Simulation summary

- wurtzite (B4) ZnO with a bare (10-10) surface, surface Zn atom (bonded to 3 O, and to O of the adsorbate; level with the adsorbate-free surface's top heavy atom) beside reacted acetic acid (split into C2H3O2 (on Zn) and H (on O)), coverage 0.75 per nm²: r2SCAN+rVV10 (remark: other products may be lower) shortest Zn–O bond 1.93 Å, d_max(Zn–O) 2.07 Å, d(Zn–O_ads) 1.93 Å